Calculated properties

With r2SCAN, we obtain for the 11 O atoms (those within 4 Å of the defect) at an O vacancy (charge 0; the missing O was bonded to 2 In and 2 Ga; nearest metals In at 1.6 Å, Ga at 2.0 Å, Ga at 2.4 Å, In at 2.6 Å and Zn at 2.9 Å) in amorphous InGaZnO4 (remark: not checked against measurements; a learned potential made the glass) a mean initial-state chemical shift in O 1s binding energy with respect to the same sites in the defect-free host of 0.13 eV.